Calculated properties

gaseous cod, name: 1,5-cyclooctadiene; ωB97X-D3(BJ); shortest carbon–carbon bond length: 1.339 angstrom; bond length r_max(C–C): 1.537 angstrom; shortest C–H bond: 1.097 angstrom; length of the longest C–H bond: 1.106 angstrom
gaseous nPr, name: propyl radical; ωB97X-D3(BJ); shortest carbon–carbon bond length: 1.488 angstrom; bond length r_max(C–C): 1.528 angstrom; shortest C–H bond: 1.083 angstrom; length of the longest C–H bond: 1.102 angstrom